{"compound": "Ca8 H1 Pd8 Zn8", "space_group": "Cm", "system": "no spin", "method": "r²SCAN", "ρ [g/cc]": 5.85, "cohesive energy [eV atom⁻¹]": 3.16, "DOS(EF) [per eV per atom]": 0.37}
{"compound": "Hf15TiO32", "space_group": "Cm", "method": "r²SCAN", "ρ [g/cc]": 11.38, "formation energy ΔEcp relative to the most competing phases [meV atom⁻¹]": 128, "cohesive energy [eV atom⁻¹]": 7.62}
{"compound": "Ag3 Ca3 Zn2", "space_group": "Cmcm", "method": "r²SCAN", "ρ [g/cc]": 5.13, "formation energy ΔEcp relative to the most competing phases [meV atom⁻¹]": 3, "cohesive energy [eV atom⁻¹]": 2.52, "DOS(EF) [per eV per atom]": 0.47}
{"compound": "cubic Pt3Al", "system": "no spin", "method": "r²SCAN", "ρ [g/cc]": 17.28, "cohesive energy [eV atom⁻¹]": 5.88, "DOS(EF) [per eV per atom]": 0.691, "observed": "Pt3Al (phase not stated): density 17.453 g/cm³ (X-ray)"}
{"compound": "Ge1 Ni1 Sc2", "space_group": "P2_1/m", "method": "r²SCAN+rVV10", "ρ [g/cc]": 5.15, "formation energy ΔEcp relative to the most competing phases [meV atom⁻¹]": 166, "cohesive energy [eV atom⁻¹]": 4.97, "DOS(EF) [per eV per atom]": 0.67}
{"compound": "CaGeO3 perovskite", "space_group": "Pnma", "method": "r²SCAN", "ρ [g/cc]": 5.13, "formation energy ΔEcp relative to the most competing phases [meV atom⁻¹]": 60, "cohesive energy [eV atom⁻¹]": 5.34, "observed": "density 5.17 g/cm³ (perovskite)"}
{"compound": "B2 Mg1 O6 Sr2", "space_group": "C2/m", "method": "r²SCAN", "ρ [g/cc]": 4.23, "formation energy ΔEcp relative to the most competing phases [meV atom⁻¹]": -27, "cohesive energy [eV atom⁻¹]": 6.21}
{"compound": "Al3 Ni1 Y1", "space_group": "Pnma", "method": "r²SCAN", "ρ [g/cc]": 4.38, "formation energy ΔEcp relative to the most competing phases [meV atom⁻¹]": -3, "cohesive energy [eV atom⁻¹]": 4.54, "DOS(EF) [per eV per atom]": 0.37}
{"compound": "Ag3 Ca3 F18 La2 Y1", "space_group": "P3", "method": "PBE0", "ρ [g/cc]": 5.19, "formation energy ΔEcp relative to the most competing phases [meV atom⁻¹]": 7}
{"compound": "SrAl2As2O7", "space_group": "R32", "method": "r²SCAN", "ρ [g/cc]": 3.63, "formation energy ΔEcp relative to the most competing phases [meV atom⁻¹]": 1, "cohesive energy [eV atom⁻¹]": 5.41}
{"compound": "C2 Co1 Pr1", "space_group": "Cc", "method": "r²SCAN", "ρ [g/cc]": 7.07, "formation energy ΔEcp relative to the most competing phases [meV atom⁻¹]": -78, "DOS(EF) [per eV per atom]": 0.15}
{"compound": "Cu2 Rh1 Sr2", "space_group": "Immm", "method": "r²SCAN", "ρ [g/cc]": 6.10, "formation energy ΔEcp relative to the most competing phases [meV atom⁻¹]": 47, "cohesive energy [eV atom⁻¹]": 3.50, "DOS(EF) [per eV per atom]": 0.42}
{"compound": "Ag5Cd8", "space_group": "I-43m", "method": "r²SCAN+rVV10", "ρ [g/cc]": 9.72, "formation energy ΔEcp relative to the most competing phases [meV atom⁻¹]": -5, "cohesive energy [eV atom⁻¹]": 2.11, "DOS(EF) [per eV per atom]": 0.14}
{"compound": "C7 P1 Si4 V20", "space_group": "Cmm2", "method": "r²SCAN", "ρ [g/cc]": 5.96, "formation energy ΔEcp relative to the most competing phases [meV atom⁻¹]": 43, "cohesive energy [eV atom⁻¹]": 5.89, "DOS(EF) [per eV per atom]": 0.41}
{"compound": "As1 Hf1 Ti2", "space_group": "Cmcm", "method": "r²SCAN", "ρ [g/cc]": 8.26, "formation energy ΔEcp relative to the most competing phases [meV atom⁻¹]": -17, "DOS(EF) [per eV per atom]": 0.70}
{"compound": "γ-Zn3(PO4)2", "space_group": "P2_1/c", "method": "r²SCAN+rVV10", "ρ [g/cc]": 4.09, "cohesive energy [eV atom⁻¹]": 4.85, "observed": "Zn3(PO4)2 (phase not stated): density 3.83 g/cm³"}